With PBEsol on HSE06 geometries, we obtain for a Si<sub>Zr</sub>-O<sub>i</sub> pair in monoclinic zirconium(IV) oxide (charge +1, spin 1/2, about C1 symmetry, nucleus: O with 4 Zr at 2.13 to 2.27 Å, 3.62 Å from the atom with the most spin) an isotropic ¹⁷O hyperfine coupling a of -4.03 MHz, an axial ¹⁷O hyperfine coupling b (A∥ = a + 2b) of -4.20 MHz, a quadrupole coupling eQVzz/h of ¹⁷O of -0.80 MHz and a net spin on the atom (in its Voronoi cell) of 0.025 electrons.
With PBEsol on HSE06 geometries, we obtain for a C<sub>O</sub>-Ti<sub>Hf</sub> pair in monoclinic hafnium(IV) oxide (charge +1, spin 1/2, on the O site with 3 Hf at a mean 2.08 Å, about C1 symmetry, nucleus: O with 2 Hf at 2.01 to 2.02 Å and 1 Ti at 2.23 Å, 2.59 Å from the atom with the most spin) (remark: this charge is never the stable one) an isotropic ¹⁷O hyperfine coupling a of -7.28 MHz, an axial ¹⁷O hyperfine coupling b (A∥ = a + 2b) of -5.99 MHz and a net spin on the atom (in its Voronoi cell) of 0.044 electrons.
Calculations on an Y<sub>Al</sub>-Va<sub>O</sub> pair in α-aluminum(III) oxide (charge -1, spin 1/2, about C1 symmetry, nucleus: O with 3 Al at 1.80 to 1.92 Å and 1 Y at 2.27 Å, 2.27 Å from the atom with the most spin) with r2SCAN on HSE06 geometries (remark: in a test radical the isotropic part was over 25% off the all-electron value) yield an isotropic ¹⁷O hyperfine coupling a of -26.3 MHz and an axial ¹⁷O hyperfine coupling b (A∥ = a + 2b) of -4.74 MHz.